Computed values

wurtzite CdSe (P63mc), (10-10) surface, 7.6 Å film / HSE06@PBE / ionization potential (IP) 6.29 eV; vs measured: CdSe (wurtzite, P63mc): ionisation energy 6.62 eV (photothreshold)
HfSnS4, (110) film, about 8 Å thick ({100} on the underlying cubic axes) / DFT-PBE / ionization potential (IP) 6.08 eV
sinoite (Si₂N₂O), (010) surface plane, 11.1 Å thick / vdW-DF-cx / ionization potential (IP) 6.64 eV
AlTaO₄ (I4₁md), (110) surface plane, 6.9 Å thick / HSE06@PBE / ionization potential (IP) 9.22 eV
A-type Y₂O₃ (P3̄m1), (0001) surface plane, 17.7 Å thick / DFT (r2SCAN) / ionization potential (IP) 6.60 eV
InGa₅Te₆ (Cm), two-dimensional crystal, 2 layers thick / rev-vdW-DF2 / ionization potential (IP) 5.12 eV
AsP (R3m), (112̄0) surface plane, 5.4 Å thick / DFT-PBEsol / ionization potential (IP) 5.00 eV
BaAgBi (P6₃/mmc), (112̄0) surface plane, 9.8 Å thick / DFT-PBE / ionization potential (IP) 3.48 eV